Computed values

r2SCAN+rVV10 gives a Se-for-O substitution (Se_O) (site 2 of 3) in monoclinic sulfur(VI) oxide (#14) (1 in 24) an energy of substitution of 3.3 eV.

PET-OMat-S (machine-learned potential) predicts that an As-for-N substitution (As_N) (site 2 of 3) in alpha-phosphorus(V) nitride (#15) (1 in 20) has an energy of substitution of 3.8 eV.

WC gives a Zr-for-La substitution (Zr_La) in hexagonal lanthanum yttriate (#187) (1 in 6) (remark: doubtful: it includes the strain energy of another functional's geometry) an energy of substitution of 0.2 eV.

MACE-MPA-0 (machine-learned potential) predicts that Sn substituting for Pt in Pt2Si (I4/mmm) (1 in 16) (remark: doubtful: it relaxed to a cell whose proportions differ from the given one's by over 8%) has an energy of substitution of 2.4 eV.

rMS-RPBEl gives a Ta-for-Sr substitution (Ta_Sr) in orthorhombic distrontium stannate (#64) (1 in 8) (remark: doubtful: it includes the strain energy of another functional's geometry) an energy of substitution of 2.3 eV.

r²SCAN predicts that Ni substituting for Pd (site 2 of 4) in PtPd9Bi2 (P4/mmm) (1 in 18) has an energy of substitution of 0.8 eV.

GGA-PBEsol gives a Sn-for-Si substitution (Sn_Si) (5-fold site) in orthorhombic Al4Ba2Si3Ge (#21) (1 in 9) an energy of substitution of -0.1 eV.

r2SCAN+D3(BJ) predicts that Sr substituting for Y in fergusonite YNbO4 (C2/c) (1 in 8) (remark: doubtful: it includes the strain energy of another functional's geometry) has an energy of substitution of 4.9 eV.